Computed values

Q: What does LDA give for BaTaNbO₆ (#8)?
A: The volume is 15.2 Å3/atom.

Q: What does LDA give for Pb5SnS5Se (P3m1) (+2.4% biaxial strain in the (0001) plane)?
A: The volume is 26.1 Å3/atom.

Task: estimate the SevenNet-l3i5 (machine-learned potential) result for Hf₄ZrCu (#123).
Answer: volume 20.8 Å3/atom

Q: What does PBEsol give for Rb₂NbO₃F (#107)?
A: The volume is 16.4 Å3/atom.

Q: What does PET-OMat-S (machine-learned potential) give for Ba2SrRuO6 (I4/m) (-0.5% biaxial strain in the (001) plane) (remark: not the ground state)?
A: The volume is 15.9 Å3/atom.

Task: estimate the BLYP result for Y₄ZnGa₃ (#123).
Answer: volume 23.9 Å3/atom

Q: What does PBEsol give for Cd₃Hg₂SSe₄ (#160)?
A: The volume is 27.7 Å3/atom.

Task: estimate the PBEsol result for Sr₂TlInBr₅Cl (#1).
Answer: volume 36.7 Å3/atom